Computed values

- Ba3InGa2O8 in C2/m, No. 12: r²SCAN electron effective mass at 6° from the a axis 3.5 mₑ, b-axis electron effective mass 5.4 mₑ, effective mass of electrons at an angle of 6° to the normal of the ab plane 21 mₑ
- Ba3AgTa2O9 in C2/m: r²SCAN b-axis electron effective mass 1.4 mₑ, electron effective mass at 20° from [10−1] 1.6 mₑ, effective mass of electrons in the [101] direction 9.2 mₑ
- Li2CaAt4 in C2/m, No. 12: r2SCAN+rVV10 b-axis electron effective mass 0.24 mₑ, electron effective mass at 4° from [10−1] 0.47 mₑ, effective mass of electrons at an angle of 23° to the normal of the ab plane 0.58 mₑ
- GeI2 in P6_3mc, No. 186: r2SCAN+rVV10 in-plane (ab) electron effective mass 0.25 mₑ, effective mass of electrons along the crystallographic c axis 1.8 mₑ
- RbMnScSe3 in Cmcm, No. 63: r2SCAN+rVV10 effective mass of electrons along the crystallographic c axis 0.79 mₑ, electron effective mass m_e* along the a direction 1.6 mₑ
- TaNbO5 in P2_1/c, No. 14: r²SCAN b-axis electron effective mass 0.65 mₑ, effective mass of electrons at an angle of 4° to the crystallographic c axis 1.1 mₑ, electron effective mass m* along a direction tilted 4° from the reciprocal axis a* 1.4 mₑ
- RbGeBr2F in P2_1/m, No. 11: r2SCAN+rVV10 b-axis electron effective mass 0.35 mₑ, effective mass of electrons at an angle of 6° to the normal of the ab plane 1.1 mₑ, electron effective mass at 6° from the a axis 1.7 mₑ
- BiBrCl4 in C2/c, No. 15: r2SCAN+rVV10 effective mass of electrons in the [101] direction 0.61 mₑ, electron effective mass at 6° from [10−1] 47 mₑ
- NiTi4(PO4)6 in R-3, No. 148: r2SCAN+U in-plane (ab) electron effective mass 21 mₑ, effective mass of electrons along the crystallographic c axis 28 mₑ
- C26H20N2O2S4 in P-1, No. 2: r2SCAN+rVV10 effective mass of electrons at an angle of 7° to the crystallographic c axis 4.8 mₑ, electron effective mass m* along a direction tilted 9° from the reciprocal axis b* 16 mₑ
- CaTi(PO4)2 in P-3m1, No. 164: r²SCAN in-plane (ab) electron effective mass 0.99 mₑ, effective mass of electrons along the crystallographic c axis 4.9 mₑ
- K2Mn3Te4 in Ibam, No. 72: r2SCAN+rVV10 electron effective mass m_e* along the a direction 1.9 mₑ, effective mass of electrons along the crystallographic c axis 4.3 mₑ, b-axis electron effective mass 5.0 mₑ
- Cd2Ti3O8 in C2/m, No. 12: r²SCAN b-axis electron effective mass 1.1 mₑ, effective mass of electrons at an angle of 2° to the crystallographic c axis 1.6 mₑ, electron effective mass m* along a direction tilted 2° from the reciprocal axis a* 8.9 mₑ
- RbTlGeOSeS in C2/m, No. 12: r2SCAN+rVV10 electron effective mass at 18° from the a axis 0.51 mₑ, effective mass of electrons at an angle of 18° to the normal of the ab plane 0.93 mₑ, b-axis electron effective mass 3.0 mₑ
- Mg2MnTiN4 in P2/m, No. 10: r²SCAN b-axis electron effective mass 0.38 mₑ, effective mass of electrons in the [101] direction 0.58 mₑ
- NaCrP2Se6 in C2, No. 5: r2SCAN+rVV10 b-axis electron effective mass 1.2 mₑ, effective mass of electrons at an angle of 5° to the normal of the ab plane 1.9 mₑ, electron effective mass at 5° from the a axis 3.7 mₑ
- CsSbO2 in C2/c, No. 15: r²SCAN effective mass of electrons along the crystallographic c axis 0.94 mₑ, b-axis electron effective mass 1.2 mₑ, electron effective mass m* parallel to the reciprocal axis a* 1.3 mₑ
- BaSrMnSe3 in Pnma: r2SCAN+rVV10 b-axis electron effective mass 0.45 mₑ, electron effective mass m_e* along the a direction 0.89 mₑ, effective mass of electrons along the crystallographic c axis 1.0 mₑ
- TlHCl4 in C2/c: r2SCAN+rVV10 electron effective mass at 4° from [101] 0.55 mₑ, electron effective mass at 3° from [10−1] 1.2 mₑ, b-axis electron effective mass 1.5 mₑ
- CrGeON in Pmc21: r²SCAN electron effective mass m_e* along the a direction 0.29 mₑ, effective mass of electrons along the crystallographic c axis 0.52 mₑ, b-axis electron effective mass 43 mₑ
- Zn(NO3)2 in R-3, No. 148: r²SCAN in-plane (ab) electron effective mass 13 mₑ, effective mass of electrons along the crystallographic c axis 6.6 mₑ
- rhombohedral BiI3: r2SCAN+rVV10 in-plane (ab) electron effective mass 0.62 mₑ, effective mass of electrons along the crystallographic c axis 2.6 mₑ
- KAgF3 in Pnma, No. 62: r²SCAN b-axis electron effective mass 0.41 mₑ, electron effective mass m_e* along the a direction 3.5 mₑ, effective mass of electrons along the crystallographic c axis 3.5 mₑ
- Mo2O2(PO4)(P2O7) in C2/c, No. 15: r2SCAN+U electron effective mass m* along a direction tilted 11° from the reciprocal axis a* 1.4 mₑ
- Li4AuI5 in R3m, No. 160: r2SCAN+rVV10 in-plane (ab) electron effective mass 0.19 mₑ, effective mass of electrons along the crystallographic c axis 6.8 mₑ
- ZnReF6 in R-3, No. 148: r²SCAN in-plane (ab) electron effective mass 8.9 mₑ, effective mass of electrons along the crystallographic c axis 10 mₑ
- NaAgPbCl4 in Imma, No. 74: r2SCAN+rVV10 b-axis electron effective mass 0.38 mₑ, electron effective mass m_e* along the a direction 1.1 mₑ, effective mass of electrons along the crystallographic c axis 1.2 mₑ
- Ba2H3Cl in P-3m1, No. 164: r²SCAN in-plane (ab) electron effective mass 0.71 mₑ, effective mass of electrons along the crystallographic c axis 0.41 mₑ
- CsUH2Br8 in P-1, No. 2: r2SCAN+rVV10 electron effective mass at 7° from the a axis 11 mₑ, electron effective mass at 11° from [11−1] 40 mₑ
- C2H12Cl6N6Sn in C2/c: r2SCAN+rVV10 electron effective mass m* along a direction tilted 17° from the reciprocal axis a* 1.1 mₑ, b-axis electron effective mass 1.4 mₑ, effective mass of electrons at an angle of 17° to the crystallographic c axis 1.6 mₑ
- RbMn2Cl5 in Cmcm, No. 63: r2SCAN+U+rVV10 b-axis electron effective mass 5.1 mₑ, electron effective mass m_e* along the a direction 5.4 mₑ
- Cs2Ce2PaS6 in C2/m, No. 12: r2SCAN+rVV10 electron effective mass m_e* along the a direction 8.2 mₑ, b-axis electron effective mass 9.2 mₑ